DFT results

binary-encounter-Bethe (BEB) theory on Hartree-Fock orbitals with an ωB97M-V threshold gives gaseous Si(O)MeF (name: fluoro(methyl)oxosilicon) (remark: not checked against measurements) a total electron-impact ionization cross section at 100 eV of 7.72 Å², a total electron-impact ionization cross section at 200 eV of 6.48 Å², a total electron-impact ionization cross section at 500 eV of 3.98 Å² and a total electron-impact ionization cross section at 1000 eV of 2.46 Å². ωB97M-V//ωB97X-D3(BJ) gives the gas-phase dissociative electron attachment e⁻ + BMe2(OEt) → BMe(OEt)⁻ + CH3 (remark: not checked against measurements) a thermodynamic threshold (T = 0 K) of 4.24 eV. ωB97M-V//ωB97X-D3(BJ) predicts that gaseous Cu(dmap)2 (dmap: 1-dimethylamino-2-propoxide) has a multiplicity of the electronic ground state of 2. B2GP-PLYP-D3(BJ)//ωB97X-D3(BJ) gives gaseous CoOF⁺ (quartet, cation of: fluorooxocobalt) (remark: a ground state's spin is unsure) an electronic energy of the sextet state with respect to the quartet state of 0.12 eV. rev-vdW-DF2//r2SCAN+rVV10 predicts that the reaction HF(g) → HF(surface, split or whole) on β-Si$_3$N$_4$(0001) precovered with 6.0 F nm⁻² and 6.0 NH nm⁻², with a further 4.0 HF nm⁻² adsorbed (lateral cell area of 1.50 nm²) (remark: not checked against measurements; a rebuilt layer, which a real surface needn't reach) has a ΔE$_r$ averaged over coverage from 0 to this value of -0.83 eV and an average ΔE of reaction over the coverage range from 2.7 per nm² to the present coverage of -0.71 eV. detailed balance with unit sticking on optB88-vdW//rev-vdW-DF2 gives CH$_3$CHNCH$_3$/RhSi(011) (MnP-type, Si-terminated, axes b < a < c) (remark: the same calculation in rev-vdW-DF2 missed its lab check on binding energies) a common logarithm of the desorption rate coefficient k$_{des}$ in s⁻¹ at 200 °C of 0.7, a common logarithm of the desorption rate coefficient k$_{des}$ in s⁻¹ at 300 °C of 3.5 and a common logarithm of the desorption rate coefficient k$_{des}$ in s⁻¹ at 400 °C of 5.5. r2SCAN predicts that an O atom (bonded to 1 In and 2 Ga; 3.46 Å from the defect) at an O vacancy (charge 0; the missing O was bonded to 2 In and 2 Ga; nearest metals Ga at 1.5 Å, In at 1.9 Å, In at 2.3 Å, Ga at 2.5 Å and Ga at 3.4 Å) in indium gallium oxide (amorphous, 1 In per 2 Ga) (remark: not checked against measurements; a learned potential made the glass; with the core hole its sign may differ) has an initial-state O 1s core-level binding energy shift relative to the O average in the defect-free film of -0.47 eV and a ΔE$_B$(O 1s, initial state) with respect to the same site in the defect-free cell of -0.07 eV. HSE06 on r2SCAN geometries predicts that a Zn atom (neighbours O at 1.97, 1.98 and 1.99 Å; nearest metal Ga at 2.89 Å; 1.79 Å from the defect) at an O vacancy holding one H (charge 0; as H on metal; the missing O was bonded to 1 Ga and 2 Zn; nearest metals Ga at 1.7 Å, Zn at 1.8 Å, Zn at 1.8 Å, In at 3.1 Å and Zn at 3.5 Å) in InGaZnO$_4$ (amorphous, low density, 5.24 g/cm³) (remark: a learned potential made the glass; it may ionize in a larger cell; this form is never the stable one in HSE06) has a s contribution to the local spin moment in the PAW sphere of 0.064 electrons, a p-electron spin moment of the atom within its PAW sphere of 0.046 electrons and a spin-up minus spin-down d occupation in the atom's PAW sphere of 0.003 electrons.